DFT results

InGaZnO4 with an amorphous structure, O atom (bonded to 2 In and 2 Zn at 2.06 to 2.31 Å), defect-free, melt-quenched sample 8; HSE06 on r2SCAN geometries (remark: such values missed their lab check; a learned potential made the glass); oxygen-17 quadrupolar coupling C_Q 4.00 MHz